Crystal & Case & Functional & Remark & Result \\
\hline
amorphous Si2N2O with 1.7 NH2, 3.4 OH and 3.4 NH per nm² & recoil ejection of NH from the surface, kick along the outward normal to the group NH as a whole, which has 2 N-Si bonds to the surface and whose N lies 1.94 Å below the highest atom, 1.18 nm² cell at 0 K & PBEsol on r2SCAN geometries & not checked against measurements; a learned potential made the glass & frozen-fragment dissociation energy for loss of neutral NH 7.68 eV \\
bare α-MoO3 (010) slab & recoil ejection of O from the surface, O knocked outward at 0° to the surface normal, starting 1.95 Å below the highest atom, 2 O-Mo bonds to the substrate, 1.29 nm² supercell at 0 K & r2SCAN+rVV10 on r2SCAN geometries & not checked against measurements & rigid dissociation energy for loss of neutral O (no atoms relaxed) 7.29 eV \\
monolayer of MoS2, with one top S in 16 missing & recoil ejection of Mo from the surface, Mo knocked outward at 0° to the surface normal, starting 1.55 Å below the highest atom, 6 Mo-S bonds to the substrate, 1.40 nm² supercell at 0 K & PBEsol on r2SCAN geometries & not checked against measurements & rigid dissociation energy for loss of neutral Mo (no atoms relaxed) 15.13 eV \\
reconstructed clean m-HfO2(001) surface, subsequently with S substituted for O at 11.4 nm⁻² & recoil ejection of HfS from the surface, HfS (bridging ligands included) kicked normal to and out of the surface, 2 Hf-O, 4 Hf-S and 2 S-Hf bonds to the surface, Hf lying 1.36 Å below the top atom, 1.06 nm² lateral cell, 0 K & RPBE on r2SCAN geometries & not checked against measurements & frozen-fragment dissociation energy for loss of neutral HfS 13.03 eV \\
initially bare Si(100), with buckled dimers (p(2×2)), then modified (added F: 16.9 per nm²) & recoil ejection of F from the surface, kick along the outward normal to the F atom, which has 1 F-Si bond to the surface and is outermost, 1.18 nm² cell at 0 K & PBEsol on r2SCAN geometries & the same calculation in r2SCAN missed its lab check on differences between elements' cohesive energies & rigid dissociation energy for loss of neutral F (no atoms relaxed) 6.92 eV \\
clean InAs(110) & recoil ejection of As from the surface, outermost As atom with 3 As-In bonds to the surface, recoil along the outward surface normal, 1.57 nm² cell, 0 K & DFT (r2SCAN) & not checked against measurements & rigid dissociation energy for loss of neutral As (no atoms relaxed) 5.05 eV \\
reconstructed amorphous InGaZnO4 with OH, then OH replaced by Br at 6.9 per nm² & recoil ejection of ZnBr from the surface, kick along the outward normal to the group ZnBr as a whole with ligands that it shared with its neighbours, which has 2 Zn-O, 1 Zn-Br, 1 Br-In and 1 Br-Zn bonds to the surface and whose Zn lies 1.66 Å below the highest atom, 1.16 nm² cell at 0 K & PBEsol on r2SCAN geometries & not checked against measurements; a learned potential made the glass & frozen-fragment dissociation energy for loss of neutral ZnBr 6.11 eV \\
chlorinated α-Al2O3(0001), with 5.1 terminal Cl and 5.1 bridging OH per nm² & recoil ejection of OH from the surface, center-of-mass impulse on OH along the outward normal, with its O atom 2.63 Å below the highest atom and 3 O-Al bonds to the substrate, cell area 1.37 nm², T = 0 K & HSE06 on r2SCAN geometries & not checked against measurements & frozen-fragment dissociation energy for loss of neutral OH 6.76 eV \\